Computed values

Compound & Space group & Case & Functional & Result & observed \\
\hline
NiSi$_{2}$ & Fm$\bar{3}$m & - & GGA-PBE & D$_{calc}$ 4.706 g cm⁻³; average nearest-neighbor distance ⟨d$_{NN}$⟩ 2.361 Å; lattice parameter a 5.453 Å; mean distance d$_{avg}$ of the 8 nearest atoms from the Ni site 2.361 Å & density = 4.83 g/cm³ (cubic, 298 K), a = 5.41 Å (C1 (CaF2 type)) \\
AlY$_{4}$N$_{5}$ & C2/m & - & GGA-PBE & D$_{calc}$ 5.512 g cm⁻³; average nearest-neighbor distance ⟨d$_{NN}$⟩ 2.333 Å; lattice parameter a 11.17 Å; lattice parameter b 3.372 Å; lattice constant c 8.266 Å; conventional unit cell angle β 118.9 degrees & - \\
half-Heusler BiCoZr & - & -0.5% uniaxial strain along [001] & GGA-PBEsol & D$_{calc}$ 10.34 g cm⁻³; average nearest-neighbor distance ⟨d$_{NN}$⟩ 2.656 Å; minimum distance from Co to its nearest neighbors 2.656 Å; distance from Co to its farthest first-shell neighbor 2.656 Å; average transverse strain 0.106 % & - \\
ordered WS$_{0.5}$Se$_{1.5}$ & P$\bar{3}$m1 & P-3m1 order with 20% unlike pairs & PBE+D3(BJ) & D$_{calc}$ 9.191 g cm⁻³; average nearest-neighbor distance ⟨d$_{NN}$⟩ 2.493 Å; lattice parameter a 3.245 Å; lattice constant c 25.23 Å & - \\
In8Sb5As3 & Pm & - & GGA-PBE & D$_{calc}$ 5.381 g cm⁻³; average nearest-neighbor distance ⟨d$_{NN}$⟩ 2.751 Å; lattice parameter a 7.494 Å; lattice parameter b 9.126 Å; lattice constant c 7.905 Å; conventional unit cell angle β 90.02 degrees & - \\
willemite-II Si3N4 & I-43d & -1.5% uniaxial strain along [001] & GGA-PBE & D$_{calc}$ 3.427 g cm⁻³; average nearest-neighbor distance ⟨d$_{NN}$⟩ 1.753 Å; minimum distance from N to its nearest neighbors 1.752 Å; distance from N to its farthest first-shell neighbor 1.756 Å; average transverse strain 0.507 % & unstrained Si3N4 (β, P63/m): density = 3.2 g/cm³ (whisker) \\
HfGeSiN$_{4}$ & Cm & - & GGA-PBEsol & D$_{calc}$ 7.460 g cm⁻³; average nearest-neighbor distance ⟨d$_{NN}$⟩ 1.872 Å; lattice parameter a 10.33 Å; lattice parameter b 5.945 Å; lattice constant c 5.871 Å; conventional unit cell angle β 124.1 degrees & - \\
Mn3SnP & R-3m & - & GGA-PBE & D$_{calc}$ 6.272 g cm⁻³; average nearest-neighbor distance ⟨d$_{NN}$⟩ 2.342 Å; lattice parameter a 5.840 Å; lattice constant c 8.458 Å; mean distance d$_{avg}$ of the 6 nearest atoms from the P site 2.197 Å & - \\
Sn$_{2}$Au$_{3}$Ag$_{3}$ & R$\bar{3}$m & - & r2SCAN meta-GGA & D$_{calc}$ 12.46 g cm⁻³; average nearest-neighbor distance ⟨d$_{NN}$⟩ 2.862 Å; lattice parameter a 4.752 Å; lattice constant c 23.55 Å; mean distance between the Ag site and its first-shell neighbors 2.977 Å & - \\
cubic SrTiO3 & Pm-3m & - & GGA-PBEsol & D$_{calc}$ 5.187 g cm⁻³; average nearest-neighbor distance ⟨d$_{NN}$⟩ 2.105 Å; lattice parameter a 3.887 Å; mean distance d$_{avg}$ of the 6 nearest atoms from the Ti site 1.944 Å & density = 5.04 g/cm³, a = 3.9 Å (cubic) \\
GaAlNAs & Pc & - & GGA-PBE & D$_{calc}$ 4.296 g cm⁻³; average nearest-neighbor distance ⟨d$_{NN}$⟩ 2.045 Å; lattice parameter a 5.958 Å; lattice parameter b 7.595 Å; lattice constant c 6.348 Å; conventional unit cell angle β 92.52 degrees & - \\
InCdS$_{2}$Cl & P2/m & - & DFT-LDA & D$_{calc}$ 4.807 g cm⁻³; average nearest-neighbor distance ⟨d$_{NN}$⟩ 2.533 Å; lattice parameter a 4.046 Å; lattice parameter b 3.665 Å; lattice constant c 7.764 Å; conventional unit cell angle β 101.3 degrees & - \\